DFT results

monoclinic PdMoSe₄ [P2₁/c] | SevenNet-l3i5 (machine-learned potential) | G_Hill 24.33 GPa | aggregate Young's modulus Y (VRH) 67.49 GPa | frequency of the highest optical mode at Γ in the computed cell 206.4 1/cm | Hill-averaged Poisson ratio 0.387 | longitudinal sound velocity v_l (polycrystalline) 4.316 km s⁻¹ | transverse sound velocity v_t of the polycrystalline aggregate 1.854 km s⁻¹
tetragonal Co₅TaTi₄ [P4/mmm], (101) face, 11.4 Å thick film | BEEF-vdW (remark: doubtful: it includes the strain energy of another functional's geometry) | surface energy per unit area 2.54 J/m^2
rutile germanium oxide, (100) face, 6.6 Å thick film | DFT-LDA | EA 6.37 eV
tetragonal ZnLa₂Mg [P4/mmm] | DFT (PBEsol) | lowest optical phonon frequency at Γ (imaginary shown as negative) 84.51 1/cm
cubic lanthanum stannate [Fd3̄m], Fe atom occupying a Sn lattice site, on 1 of 8 sublattice sites | GW (G0W0 from r²SCAN) | calculated widest gap in the density of states around E_F 1.997 eV | calculated gap between the highest occupied and lowest unoccupied levels 1.997 eV [expt.: undoped La2Sn2O7 (pyrochlore, Fd-3m): band gap = 4.5 eV]
orthorhombic Sc₃P [Pnma], Hf atom occupying a Sc lattice site (3-fold site), on 1 of 24 sublattice sites | r²SCAN+D3(BJ)-ATM | electronic density of states near the Fermi level (within about 0.4 eV) 0.877 states/eV per atom
orthorhombic Zn₂Cd₂S₃Se [Amm2], Hg atom occupying a Zn lattice site, on 1 of 8 sublattice sites | DFT-LDA (remark: doubtful: it includes the strain energy of another functional's geometry) | substitutional energy 0.98 eV
orthorhombic MoNb₂Ta₃ [Cmmm] | AM05 | electronic density of states near the Fermi level (within about 0.4 eV) 1.168 states/eV per atom
Y2Pd6P3 [P31m], As substituting for P, 1 in 9 | HSE06 hybrid DFT | electronic density of states near the Fermi level (within about 0.4 eV) 0.362 states/eV per atom
In4AlP2As3 [Cm], (010) surface, 6.3 Å film | r²SCAN+D4+SOC (remark: doubtful: it includes the strain energy of another functional's geometry) | surface energy per unit area 0.81 J/m^2
orthorhombic Ni₅Si [Pmmn], neutral Ni vacancy (site 2 of 3), 24-atom supercell, Ni-rich conditions | HSE06 hybrid DFT (remark: doubtful: it includes the strain energy of another functional's geometry) | E_f 1.30 eV
monoclinic VTeI [P2₁/m], 2D form, 1L | HSE06+D3 | mean nearest-neighbor separation 2.699 Å | vertical height h between the lowest and highest atoms 3.543 Å | unit cell dimension a 3.926 Å | b 6.536 Å
trigonal Al₃Cu₄Ag [P3m1], (112̄0) face, 6.8 Å thick film | HSE06 hybrid DFT (remark: doubtful: it includes the strain energy of another functional's geometry) | surface energy per unit area 1.06 J/m^2
Y2TeSe [P4mm], neutral Se-on-Te antisite, 32-atom cell | r²SCAN+SOC | electronic density of states near the Fermi level (within about 0.4 eV) 0.490 states/eV per atom
Y6MnSn2 [P-62m], (10-10) surface, 14.0 Å film | optB88-vdW (remark: doubtful: it includes the strain energy of another functional's geometry) | surface energy per unit area 1.19 J/m^2
hexagonal CrBaS₃ [P6₃/mmc] | SevenNet-l3i5 (machine-learned potential) | cell volume per atom 22.2 Å3/atom